Calculated properties

crystal & case & functional & remark & minimum P-Cu distance from the solute [Å] & minimum P-Ti distance from the solute [Å] & minimum P-Al distance from the solute [Å] & P solute Voronoi volume [Å3] \\
\hline
P substituting for Al at the coincidence interface of Al-terminated θ-CuAl2(001) with Ti(0001) & lowest-energy site, 1 solute per 1.08 nm², 3:15 coincidence of surface cells, 15° rotation, Ti strained 0.1% and -3.6% & r²SCAN & an idealized interface, with no sites tried inside the Ti; the partner has distorted; the host has moments that may be an artifact; the interface was relaxed in a higher electronic state & 2.41 & 2.44 & 2.53 & 14.4 \\